Computed values

- tetragonal ordered ZnS0.8Te0.2 in I-4m2, #119, (100) surface, 7.9 Å thick film: SevenNet-l3i5 (machine-learned potential) surface energy 0.3 J/m²
- rhombohedral ordered InP0.5As0.5 in R3m, #160, (11-20) surface, 6.3 Å thick film: r2SCAN meta-GGA (remark: doubtful: it includes the strain energy of another functional's geometry) surface energy 0.7 J/m²
- rhombohedral Cd2Zn3S3Se2 in R3m, #160, (11-20) surface, 5.9 Å thick film: DFT (PBE) (remark: doubtful: it includes the strain energy of another functional's geometry) surface energy 0.3 J/m²
- monoclinic Cu2NiSn in P21/m, #11, (010) surface, 6.4 Å thick film: DFT (PBEsol) surface energy 1.3 J/m²
- monoclinic K3GaP2 in C2/c, #15, (110) surface, 7.3 Å thick film: optB88-vdW (remark: doubtful: it includes the strain energy of another functional's geometry) surface energy 0.3 J/m²
- trigonal InGa2AlSb4 in P3m1, #156, (11-20) surface, 4.4 Å thick film: DFT (PBEsol) surface energy 0.4 J/m²
- Ag2In3 in P-3m1, (0001) surface, 5.8 Å film: r2SCAN meta-GGA surface energy 0.5 J/m²
- cubic cobalt antimony sulfide in P213, #198, (001) surface, 8.8 Å thick film: DFT (PBE) surface energy 0.8 J/m²
- CsCl-type RuZr, (110) surface, 6.9 Å thick film: SevenNet-l3i5 (machine-learned potential) surface energy 1.8 J/m²
- rhombohedral ordered AlP0.5As0.5 in R3m, #160, (11-20) surface, 6.0 Å thick film: PET-OMAD-S (machine-learned potential) surface energy 0.9 J/m²
- monoclinic Nb2Cr2CN in P21/m, #11, (010) surface, 7.6 Å thick film: PET-OMat-S (machine-learned potential) surface energy 2.7 J/m²
- CsCl-type TiRu, (110) surface, 6.5 Å thick film: r2SCAN+rVV10 (remark: doubtful: it includes the strain energy of another functional's geometry) surface energy 3.1 J/m²
- rock-salt strontium sulfide in Fm-3m, #225, (110) surface, 16.9 Å thick film: revPBE+D3(BJ) surface energy 1.1 J/m²
- hexagonal CdPb in P-6m2, #187, (11-20) surface, 10.2 Å thick film: DFT (PBE) (remark: doubtful: it includes the strain energy of another functional's geometry) surface energy 0.3 J/m²
- tetragonal In2GaAs3 in I-4m2, #119, (100) surface, 8.4 Å thick film: DFT (PBE) (remark: doubtful: it includes the strain energy of another functional's geometry) surface energy 0.5 J/m²
- CuPt-ordered GaP0.5As0.5 in R3m, #160, (11-20) surface, 5.9 Å thick film: PET-OMAD-S (machine-learned potential) surface energy 0.8 J/m²
- trigonal Cd3Zn3TeS2Se3 in P31m, #157, (10-10) surface, 18.9 Å thick film: Stillinger-Weber (force field) surface energy 0.9 J/m²
- tetragonal ordered Sn0.5Si0.5O2 in P-421m, #113, (100) surface, 8.9 Å thick film: PBE+D3 (remark: doubtful: it includes the strain energy of another functional's geometry) surface energy 1.1 J/m²
- Ca2N in R-3m, (11-20) surface, 9.0 Å film: DFT (PBE) surface energy 0.8 J/m²
- trigonal W2Ag in P-3m1, #164, (11-20) surface, 6.9 Å thick film: DFT (PBE) surface energy 2.2 J/m²
- B20 nickel monosilicide in P213, #198, (001) surface, 4.5 Å thick film: DFT (PBE) (remark: doubtful: it includes the strain energy of another functional's geometry) surface energy 0.9 J/m²
- scheelite-type PWO in I41/a, #88, (001) surface, 11.9 Å thick film: DFT (PBE) surface energy 0.3 J/m²
- Si2N2O in Cmc21, (010) surface, 8.3 Å film: DFT (PBE) (remark: doubtful: it includes the strain energy of another functional's geometry) surface energy 2.0 J/m²
- monoclinic antimony phosphate in P21/m, #11, (010) surface, 18.2 Å thick film: DFT (PBEsol) surface energy 0.2 J/m²